First-principles data

Calculations on an O atom (bonded to 1 In and 2 Zn; 2.78 Å from the defect) at interstitial H (charge -1; as H on metal; nearest metals In at 1.8 Å, Zn at 2.4 Å, Zn at 2.5 Å, In at 2.8 Å and Zn at 3.0 Å) in amorphous In-Ga-Zn oxide (In:Ga:Zn = 2:1:3) with HSE06 on r2SCAN geometries (remark: such values missed their lab check; a learned potential made the glass; usually not the lowest form at this charge) yield a ¹⁷O quadrupolar coupling constant C_Q of 5.69 MHz.
With HSE06, we obtain for Ag substituting for Bi in BiSbTe3 [P2/m] (an ordered alloy) (remark: a further charge may be stable; this method missed its lab check) a highest stable charge state of 0.00 e and a lowest stable charge state of -2 e.